First-principles data

a-HfO2 with a surface OH coverage of 6.7 per nm², reaction O-H* + Si3H8 → O-SiH(SiH3)2* + H2, 1.19 nm² periodic slab model
functional: ωB97M-V//r²SCAN+rVV10
remark: not checked against measurements; one patch of a glass that a learned potential made
reaction energy from the separated reactants to the adsorbed products: -1.34 eV
reaction energy to the fully separated products, referenced to the separated reactants: -1.21 eV
energy required to desorb the gaseous product: 0.13 eV

bare TiN(100), reaction ZrCp(NMe2)3 → Zr(C5H5)(NMe2)2* + NMe2* (ZrCp(NMe2)3 = (cyclopentadienyl)tris(dimethylamido)zirconium), 1.16 nm² cell
functional: optB88-vdW//r²SCAN+rVV10
remark: not checked against measurements
reaction energy from the separated reactants to the adsorbed products: -2.70 eV